DFT results

Formula & Space group & Case & Theory & Remark & Defect formation energy [eV] \\
\hline
Zr$_{2}$PtPdCu$_{2}$In$_{2}$ & P-4m2 & neutral vacancy on the indium sublattice, 32-atom host supercell, chemical potentials taken from the elemental phases & r²SCAN & - & 1.54 \\
TaIrSi & Pnma & neutral vacancy on the iridium sublattice, 24-atom host supercell, chemical potentials taken from the elemental phases & vdW-DF-C09 & doubtful: it includes the strain energy of another functional's geometry & 2.83 \\
CsAu$_{3}$S$_{2}$ & P-3m1 & neutral oxygen interstitial, 36-atom host supercell, chemical potentials taken from the elemental phases & HSE & doubtful: it includes the strain energy of another functional's geometry & 0.33 \\
TaMo$_{4}$CN$_{4}$ & P3m1 & neutral vacancy on the molybdenum sublattice (site 4 of 4), 40-atom host supercell, chemical potentials taken from the elemental phases & r²SCAN & - & 3.16 \\
Sr$_{2}$PtH$_{4}$ & I4/mmm & neutral platinum interstitial, 35-atom host supercell, chemical potentials taken from the elemental phases & HSE & doubtful: it includes the strain energy of another functional's geometry & -0.57 \\
CdZnO2 & Cm & neutral Zn vacancy (site 3 of 4), 32-atom cell, from the pure elements & GGA-PBEsol & - & 5.22 \\
MgZnO$_{2}$ & C222 & neutral vacancy on the zinc sublattice (site 1 of 2), 24-atom host supercell, chemical potentials taken from the elemental phases & PBEsol+D3 & doubtful: it includes the strain energy of another functional's geometry & 6.19 \\
Y$_{2}$Pt$_{3}$PdGa$_{2}$ & P3m1 & neutral antisite yttrium on the platinum sublattice (next to 3 Ga, 1 Pd, 3 Pt and 4 Y), 32-atom host supercell, chemical potentials taken from the elemental phases & HSE & doubtful: it includes the strain energy of another functional's geometry & 2.53 \\